Simulation summary

Compound	Symmetry	Theory	Result
trigonal GaAsSiSe	P3m1	evGW@r2SCAN	theoretical band gap 1.67 eV
Cd2Sn2S3Se	R3m	PBEsol	volume 22.3 Å³ per atom